Calculated properties

Mg2Zn5O7 in Cm (+1.2% biaxial strain in the (001) plane) was studied in DFT-PBEsol, where its average volume per atom equals 12 Å^3/atom.